First-principles data

When NiPdF4 (nickel palladium fluoride) (P-42_1m) is calculated with r²SCAN+U, the highest Γ-point phonon frequency without LO–TO splitting is 498 cm⁻¹.
When nickel trifluoride (R-3) is calculated with r²SCAN+U, the highest Γ-point phonon frequency without LO–TO splitting is 620 cm⁻¹.
When sulfur tetrachloride (I-43m) is calculated with r²SCAN+D4, the highest Γ-point phonon frequency without LO–TO splitting is 441 cm⁻¹.
We ran r2SCAN on MoPO4 (Cmcm) and found that its highest Γ-point phonon frequency without LO–TO splitting is 1182 cm⁻¹.